Simulation summary

Compound & Space group & Case & Functional & Remark & Result \\
\hline
Pt7Sb & Fm-3m & - & r2SCAN+SOC & - & E$_{f}$ -0.07 eV/atom \\
CsRbBi$_{2}$F$_{8}$ & P2/m, No. 10 & - & PBE+D3 & - & theoretical minimum vertical band gap 4.666 eV \\
Ni$_{3}$Sn$_{2}$Bi$_{2}$ & C2/m, No. 12 & biaxially strained by -3% in the (010) plane & DFT (PBEsol) & - & lattice parameter along the a axis 12.03 Å; b 4.210 Å; unit cell dimension c 5.289 Å; mass per unit volume 10.75 g/cm^3; average nearest-neighbor distance ⟨d$_{NN}$⟩ 2.606 Å; smallest first-neighbour distance of bismuth 2.538 Å \\
MgAgAs-type ErNiSb & - & biaxially strained by -2.25% in the (001) plane & r2SCAN meta-GGA & doubtful & near-Fermi-level density of states (DOS, window half-width ≈ 0.2 eV) 1.738 states/eV per atom \\
PbCd5S2Se4 & Cm & - & DFT (PBEsol) & - & E$_{f}$ -0.51 eV/atom \\
Ti$_{3}$Ga & I4/mmm, No. 139 & - & PET-OMat-S (machine-learned potential) & - & Hill-averaged shear modulus G$_{H}$ 53.81 GPa; Hill Young's modulus E$_{H}$ 139.2 GPa; energy difference ΔE with respect to the P63/mmc phase 6.96 meV per atom; ν$_{H}$ 0.294; longitudinal acoustic velocity (polycrystalline average) 5.847 km s⁻¹; v$_{t}$ (polycrystal) 3.159 km s⁻¹ \\
MgCdZn$_{2}$Te$_{4}$ & Pm, No. 6 & - & DFT (PBE) & - & electron effective mass 0.10 m₀ \\
Na$_{2}$TiWO$_{6}$ & R3, No. 146 & under uniaxial strain of -1.5% in the [11-20] direction, other dimensions fixed & DFT (PBE) & - & theoretical minimum vertical band gap 2.189 eV \\
CdHg$_{3}$Zn$_{2}$O$_{6}$ & P3m1, No. 156 & - & r2SCAN meta-GGA & - & lattice parameter along the a axis 3.424 Å; unit cell dimension c 18.07 Å; mass per unit volume 8.516 g/cm^3; average nearest-neighbor distance ⟨d$_{NN}$⟩ 2.076 Å; smallest first-neighbour distance of mercury 2.177 Å; largest Hg–ligand distance in the first coordination shell 2.273 Å \\
ZrTaNbN3 & Imm2 & -1.2% biaxial strain in the (001) plane & r2SCAN meta-GGA & - & average volume per atom 11.1 Å³ per atom \\
Ta$_{2}$VN$_{3}$ & P-6, No. 174 & - & revPBE & - & average volume per atom 11.0 Å³ per atom \\
GaIn2N3 & P-3m1 & on the lattice of AlIn2N3 & DFT (PBE) & - & theoretical bandgap energy 0.51 eV \\
pyrite-type NiAs$_{2}$ & - & - & r2SCAN meta-GGA & doubtful: it includes the strain energy of another functional's geometry & energy difference ΔE with respect to the C2/c phase -74.29 meV per atom \\
Ba$_{2}$ZrTiO$_{6}$ & Fm-3m, No. 225 & under 15 GPa pressure & HSE06 hybrid DFT & - & theoretical minimum vertical band gap 3.952 eV \\
CuAu-I ordered InGaAs2 & P-4m2 & - & DFT-LDA & - & average volume per atom 25.1 Å³ per atom \\
Hf$_{2}$S$_{2}$SeTe & - & ultrathin sheet & DFT (PBE) & - & electron affinity (EA) 4.82 eV \\
SnSi$_{3}$C$_{2}$Ge$_{2}$ & Pmm2, No. 25 & biaxially strained by +3% in the (001) plane & DFT (PBEsol) & - & near-Fermi-level density of states (DOS, window half-width ≈ 0.2 eV) 0.232 states/eV per atom; elastic strain energy 15.88 meV per atom; mean in-plane normal stress in the tension-positive convention 4.877 GPa \\
Ba$_{2}$TiRuO$_{6}$ & Fm-3m, No. 225 & - & DFT (PBE) & - & lattice parameter along the a axis 8.043 Å; mass per unit volume 6.632 g/cm^3; average nearest-neighbor distance ⟨d$_{NN}$⟩ 2.171 Å \\
MnSiN$_{2}$ & Pna2$_{1}$, No. 33 & - & PBE+U & - & net magnetization 0.00 μB per atom \\
Co4NiSi10 & I4/m & - & PET-OMat-S (machine-learned potential) & without LO-TO splitting & highest phonon wavenumber at q = 0 (without LO–TO splitting) 386 1/cm \\
Zn$_{2}$SSe & Amm2, No. 38 & - & HSE03 & - & theoretical minimum vertical band gap 2.330 eV \\
Ca$_{3}$Ag$_{3}$PBi$_{2}$ & P-6, No. 174 & - & DFT-LDA & doubtful & Hill-averaged shear modulus G$_{H}$ 32.76 GPa; Hill Young's modulus E$_{H}$ 84.54 GPa; C$_{11}$ 103.0 GPa; C$_{12}$ 42.96 GPa; C$_{13}$ 50.51 GPa; C$_{33}$ 112.3 GPa \\
CuGaSi$_{2}$O$_{6}$ & C2/c, No. 15 & - & DFT (PBEsol) & - & avg. NN distance at the Ga site (4 neighbors) 1.836 Å \\
Co$_{3}$IrSi$_{8}$ & Cmmm, No. 65 & - & BLYP & - & near-Fermi-level density of states (DOS, window half-width ≈ 0.4 eV) 0.339 states/eV per atom \\